r2SCAN molecular dynamics run on (101̄0) face of GaN with no adsorbed species, recoil ejection of N from the surface, outermost N atom with 3 N-Ga bonds to the surface, 8.135 eV recoil along the outward surface normal, 0.99 nm² cell, 0 K, single trajectory finished: height gained by the nitrogen atom after 5.2 fs = 0.54 Å, height gained by the nitrogen atom after 11.2 fs = 1.07 Å, height gained by the nitrogen atom after 17.76 fs = 1.50 Å, height gained by the nitrogen atom after 27.1 fs = 2.02 Å, height gained by the nitrogen atom after 37.62 fs = 2.51 Å, height gained by the nitrogen atom after 51.27 fs = 3.03 Å